Q: What does r2SCAN on r2SCAN+rVV10 geometries give for a surface O atom (bonded to Si, and to Mo of the adsorbate; 0.4 Å below the adsorbate-free surface's top heavy atom) beside the adsorbed product of the step O-Mo(NMe2)3* + H2O → O-Mo(NMe2)2(OH)* + HNMe2 (earlier: Mo(NMe2)4 binds at O-H and loses NMe2 as HNMe2) on SiO2(101) (α-cristobalite, single SiOH: 4.9 nm⁻²) (surface coverage 0.61 nm⁻²) (remark: not fully relaxed in its magnetic state; the product may have lower forms)?
A: The ground-state QTAIM charge of O is -1.43 e and the Bader charge on O in the core-hole state, including the charge of the hole is -0.84 e.